Simulation summary

| Formula | Case | Theory | d(W–Cl) of the breaking bond [Å] | W–Cl Mayer BO (bond being broken) | d(H–O) of the breaking bond [Å] | H–O Mayer BO (bond being broken) | Forming W–O bond length [Å] | MBO(W···O) for the bond being formed |
|---|---|---|---|---|---|---|---|---|
| gas-phase TS connecting WOCl₄ + CH₃CH(CH₃)OH with WO(CH₃CH(CH₃)O)Cl₃ + HCl by protolysis | singlet path | ωB97X-D3(BJ) | 2.76 | 0.43 | 1.27 | 0.33 | 1.98 | 0.78 |